Calculated properties

InMo3Te3 [P63/m] was studied in r²SCAN+rVV10, where its formation energy from the elements equals -0.28 eV atom⁻¹.